According to DFT (PBEsol), Fe4CoNi3B4 (space group Amm2) has an average distance from Fe to its 15 nearest neighbors of 2.448 angstrom.